Task: estimate the a calculation of effective masses (r2SCAN on HSE06's structure, without spin-orbit coupling) result for wurtzite BeSe [P63mc].
Answer: energy separation between the VBM and the opposite-spin valence band edge 0.00 eV